DFT results

[MS1] LiAgCuTaTe₄ (P222): electron band mass = 0.96 m_0
[r2SCAN+D3(BJ)] SbSeCl (C2/m): electron band mass = 0.36 m_0
[r²SCAN] Mg₄Zn₄Te₃Se₅ (P1): electron band mass = 0.17 m_0
[LDA] PbSnSTe (Cm): electron band mass = 0.32 m_0
[PBEsol+D3] LiCN₄H₂O (P1̄), two-dimensional (2D) nanosheet, 2 ML: electron band mass = 4.20 m_0
[rMS-RPBEl] Mg₂SeI₂ (R3̄m), two-dimensional (2D) nanosheet, 1-layer: electron band mass = 0.31 m_0
[WC] nickel(III) phosphate (NiPO₄) (I4₁md): electron band mass = 1.41 m_0
[HSE06] Zn2SnSiP4 (C2): electron band mass = 0.45 m_0
[r2SCAN+rVV10] Ge2O3 (R-3), sheet, 2 layers (remark: doubtful: two programs disagree under rev-vdW-DF2): electron band mass = 1.17 m_0
[r²SCAN] NaSbSeS (P2/m): electron band mass = 0.23 m_0
[PBEsol] YScCu₂O₂TeSe (Imm2): electron band mass = 1.27 m_0
[mBEEF] LuInI₆ (C2), two-dimensional (2D) nanosheet, 1-layer (remark: doubtful): electron band mass = 0.90 m_0
[r²SCAN] CsSnSb (P6₃mc) (remark: doubtful: two programs disagree under PBEsol): electron band mass = 0.20 m_0
[PBEsol] carborundum (SiC) (Cmc2₁) (remark: doubtful): electron band mass = 0.49 m_0 [lab value: SiC (phase not stated): electron mass = 0.6 m_e]
[HSE06] MnPd₂O₆ (P3̄1m), two-dimensional (2D) nanosheet, 2 ML: electron band mass = 0.83 m_0
[PBEsol] K2HSBr (P21/m): electron band mass = 0.38 m_0
[MS0] BaSiTe₃ (P1̄): electron band mass = 0.77 m_0
[r2SCAN+rVV10] MgZnSe₂ (Pna2₁): electron band mass = 0.18 m_0
[PBEsol+D3(BJ)] In₃GaAl₈As₁₂ (Cm): electron band mass = 0.08 m_0
[PBEsol] LiCdInTeSe2 (P1): electron band mass = 0.13 m_0
[PBEsol] KSr2BiO5 (Immm): electron band mass = 0.55 m_0
[r2SCAN+D3(BJ)] NaTaBr₆ (C2/m) (remark: doubtful): electron band mass = 1.36 m_0
[SOGGA] Cs2KNa3I6 (Cm): electron band mass = 0.31 m_0
[HISS] CuS2C2O6F6 (P-1), sheet, 2 layers (remark: doubtful): electron band mass = 5.94 m_0
[PBEsol] Al₅P₃As₂ (C2) (remark: doubtful): electron band mass = 0.31 m_0
[r2SCAN+D4] CdZn₄O₅ (I4̄): electron band mass = 0.14 m_0
[TPSS] Ag₄TeSeS₆ (P1): electron band mass = 0.49 m_0
[HSE06] AgHg2GaS4 (I-42m): electron band mass = 0.12 m_0
[PBEsol] BaCaCdAsBi (Cmc2₁) (remark: doubtful: the gap is so narrow that the bands may be inverted): electron band mass = 0.29 m_0
[HISS+SOC] Ca2PbI6 (P-31m), sheet, 2 layers (remark: doubtful): electron band mass = 1.27 m_0
[rev-vdW-DF2] InRhBr₆ (C2), two-dimensional (2D) nanosheet, 1-layer: electron band mass = 2.35 m_0
[SCAN+rVV10] TeSe₂ (C2) (remark: doubtful: it relaxed to a cell whose proportions differ from the given one's by over 8%): electron band mass = 0.13 m_0